DFT results

The neutral Te vacancy (site 1 of 4) in TiHf₃Se₄Te₄ in #156 (36-atom cell, from the pure elements) was studied in r²SCAN+D3(BJ), where its ΔEf equals 1.93 eV. Neutral interstitial Xe in MoHfO₄ in #141 (24-atom cell, from the pure elements) was studied in DFT (r2SCAN) (remark: doubtful), where its ΔEf equals 12.01 eV. Within r²SCAN+rVV10, the neutral Cr vacancy in CrAsSe in #198 (24-atom cell, from the pure elements) is found to have a ΔEf of 3.47 eV. Within hybrid DFT (HSE06), the neutral Rh vacancy in PtRh₃ in #194 (24-atom cell, Pt-rich) (remark: doubtful: it includes the strain energy of another functional's geometry) is found to have a ΔEf of 0.99 eV. The neutral Ca vacancy (14-fold site) in Ag₄Mg₇Ca₃ in #12 (42-atom cell, from the pure elements) was studied in r²SCAN+SOC (remark: doubtful: it includes the strain energy of another functional's geometry), where its ΔEf equals 1.94 eV. The neutral Zn vacancy in Zn₂TlCsSb₂ in #164 (24-atom cell, from the pure elements) was studied in SCAN+rVV10 (remark: doubtful: it includes the strain energy of another functional's geometry), where its ΔEf equals 1.34 eV. The neutral Cs vacancy in cesium tetrabromogallate (CsGaBr₄) in #62 (24-atom cell, from the pure elements) was studied in DFT-PBEsol, where its ΔEf equals 5.12 eV. Within DFT (LDA), a neutral In antisite on the Bi site in BiCuAuIn in #156 (36-atom cell, from the pure elements) (remark: doubtful: it includes the strain energy of another functional's geometry) is found to have a ΔEf of -0.21 eV. The neutral Tl vacancy (next to 3 Cl and 1 S) in Tl₃SCl in #12 (30-atom cell, from the pure elements) was studied in hybrid DFT (HSE06) (remark: doubtful: it includes the strain energy of another functional's geometry), where its ΔEf equals 0.75 eV. Within DFT-PBEsol, a neutral Mg vacancy in Mg6GaO8 in Fm-3m (30-atom cell, from the pure elements) is found to have a ΔEf of 8.91 eV. The neutral Co vacancy (next to 4 B, 4 Co, 4 Fe and 3 Ni) in NiCo₃Fe₄B₄ in #38 (36-atom cell, from the pure elements) was studied in SevenNet-l3i5 (machine-learned potential), where its ΔEf equals 1.72 eV. Within hybrid DFT (HSE06), a neutral Ni antisite on the Ga site (site 2 of 3) in Ga₃AuNi₄ in #123 (32-atom cell, from the pure elements) (remark: doubtful: it includes the strain energy of another functional's geometry) is found to have a ΔEf of 1.52 eV. A neutral Mg-on-Au antisite in Mg7Au2In in I4/mmm (50-atom cell, from the pure elements) was studied in GAM, where its ΔEf equals 1.46 eV. Within DFT (r2SCAN), the neutral Sc vacancy (site 4 of 5) in HfSc₁₄Mg in #123 (32-atom cell, from the pure elements) is found to have a ΔEf of 2.06 eV. The neutral Ta vacancy in ZnRhIrTa in #119 (32-atom cell, from the pure elements) was studied in DFT (r2SCAN), where its ΔEf equals 3.86 eV. Within hybrid DFT (HSE06), the neutral Co vacancy (6-fold site) in Co₅Nb in #216 (24-atom cell, Nb-rich) (remark: doubtful: it includes the strain energy of another functional's geometry) is found to have a ΔEf of 0.27 eV.